{"formula": "Al3PAsSb", "sg": "P3m1", "case": "+2.25% shear strain between [0001] and [11-20]", "xc": "PET-OMAD-S (machine-learned potential)", "elastic strain energy [meV/atom]": 1.130, "shear stress τ [GPa]": 0.669}